compound & space group & system & method & remark & result \\
\hline
Ni₁₀PtFe & C2/m, monoclinic & -1.6% [010] uniaxial strain & GGA-PBEsol & without LO-TO splitting & highest optical phonon frequency at Γ 303 cm^-1 \\
Zn₂Sr₃O₅ & Immm, orthorhombic & - & r²SCAN & - & average volume per atom 14.5 A^3/atom \\